| Formula | Symmetry | System | Functional | Remark | Computed VBM–CBM gap [eV] |
|---|---|---|---|---|---|
| Ca4Au3Bi | No. 166 | - | SOGGA | - | 0.0 |
| ZrTaSnSe6 | No. 8 | freestanding sheet, number of layers: 2 | r2SCAN+D3(BJ) | - | 0.0 |
| Sc3HfTiN4 | No. 12 | - | GGA-PBEsol | - | 0.0 |
| NbVMn2 | - | thin (110)-oriented layer, roughly 10 Å in thickness, outermost Mn sites occupied by Re | r2SCAN meta-GGA | - | 0.0 |
| YZr4N4 | No. 87 | - | HSE06 hybrid DFT | - | 0.0 |
| BaSrPtSi | - | (11-20) film, about 11 Å thick (on the ordered crystal's own axes), with K for the outermost Ba | r2SCAN meta-GGA | - | 0.0 |
| MgBeSnPbP4 | No. 82 | - | HSE06 hybrid DFT | - | 1.4 |
| Y3ScAl4O12 | No. 6 | - | GGA-PBEsol | - | 4.7 |
| Ba2CaNbO6 | C2/m | (010) surface, 8.9 Å film | DFT-LDA | - | 0.0 |
| Rb2LiAlH6 (110) | No. 225 | 8.4 Å thick layer | HSE06 hybrid DFT | - | 3.0 |
| Ni7As2Te (100) | No. 139 | 3.8 Å thick layer | GGA-PBEsol | - | 0.0 |
| SrGaAlS4 (101) | No. 125 | 9.2 Å thick layer | PBEsol+D3(BJ) | - | 2.5 |
| MgRh2Si | No. 225 | - | r2SCAN meta-GGA | - | 0.0 |
| TeSe2 | No. 5 | freestanding sheet, 1L | GW (G₀W₀@r2SCAN) | - | 3.4 |
| CoV (110) | No. 221 | 12.1 Å thick layer | GGA-PBEsol | - | 0.0 |
| ordered InP0.5As0.5 (100) | No. 29 | 10.9 Å thick layer | HSEsol | - | 1.0 |
| Ge2STe | P21/m | - | GGA-PBEsol | doubtful: the gap is so narrow that the bands may be crossed or inverted | 0.0 |
| Ac2S2Te (11-20) | No. 164 | 7.3 Å thick layer | GGA-PBEsol | - | 1.5 |
| Mg2NiAg (110) | No. 123 | 19.5 Å thick layer | GGA-PBEsol | - | 0.0 |
| La2YNi2B2N3 | No. 139 | - | HSE06 hybrid DFT | - | 0.0 |
| CrRh8 | - | thin (100)-oriented layer, around 8 Å thick, {110} surface in the parent cubic setting, substitutional Co on the outermost Rh sites | DFT-LDA | doubtful | 0.0 |
| NaIrS2 | No. 164 | - | r2SCAN meta-GGA | - | 1.4 |
| AgSnInSe3 (110) | No. 63 | 11.3 Å thick layer | HISS | - | 1.2 |
| Fe5Si (010) | No. 65 | 5.9 Å thick layer | HSEsol | - | 0.0 |
| NaBC (11-20) | No. 194 | 5.6 Å thick layer | HLE17 | - | 1.4 |
| MgNiIn | No. 62 | - | HSE03 | - | 0.0 |
| AgPb2ClBr4 (100) | No. 12 | 17.8 Å thick layer | HSE12 | - | 3.4 |
| YRh2PdGa4 (11-20) | No. 166 | 10.5 Å thick layer | HSE12s | - | 0.0 |
| Mn2AuC (11-20) | No. 166 | 5.8 Å thick layer | HSE06 hybrid DFT | - | 0.0 |
| BaCaSrFeO6 | No. 82 | - | PBEsol+DMFT | - | 0.0 |
| Hf3S2SeTe3 | P31m | sheet, 3 layers | HSE06+D3(BJ) | - | 0.4 |
| Ni5Cu | P4/mmm | (101) surface, 4.8 Å film | PBEsol+SOC | - | 0.0 |